First-principles data

TiV2Co6Sn3 [Immm], at 16 GPa by PET-OMat-S (machine-learned potential) → V/N 12.7 Å³ per atom
AlCo3W2 [Cmmm] by EAM (force field) → V/N 13.7 Å³ per atom